| Compound | Space group | Case | Method | Result |
|---|---|---|---|---|
| Au3 Bi1 Sr4 | #139 | neutral Au vacancy (V_Au) (8-fold site), cell size N_atoms = 32 | DFT-HSE06 | density of states within about 0.4 eV of the Fermi level 0.454 states/eV per atom |
| C1 N1 Nb2 | #156 | W replacing Nb (W_Nb) (site 3 of 4), 25% W substitution | DFT (LDA) | density of states within about 0.4 eV of the Fermi level 0.385 states/eV per atom |
| (11-20)-oriented C4 Mo1 Si1 W2 surface | #156 | t_film = 4.7 Å | r2SCAN+SOC | ionization energy 4.6 eV |
| (11-20)-oriented Br6 Ge1 Sc1 Tl1 surface | #149 | t_film = 10.5 Å | HISS+SOC | theoretical smallest direct gap 3.969 eV |
| Cu2 O8 Sr5 | #139 | Ba replacing Sr (Ba_Sr) (site 2 of 2), on 1 of 15 sublattice sites | rev-vdW-DF2 | theoretical widest gap near the Fermi level 0.465 eV; theoretical gap between filled and empty levels 0.465 eV |
| (100)-oriented Hf1 Pt2 Sc1 Sr1 surface | #119 | t_film = 6.8 Å | MACE-MPA-0 (machine-learned potential) | surface energy 1.1 J/m2 |
| O6 Pt1 Sr1 Te1 | #149 | - | MACE-MPA-0 (machine-learned potential) | shear modulus (Hill average) 40.93 GPa; Young's modulus (Hill average) 107.2 GPa; elastic constant C11 187.8 GPa; elastic constant C12 86.80 GPa; elastic constant C13 50.99 GPa; elastic constant C33 122.3 GPa |
| lanthanum oxyorthosilicate | #14 | Lu replacing La (Lu_La) (8-fold site), on 1 of 8 sublattice sites | DFT-HSE06 | substitution energy 0.6 eV |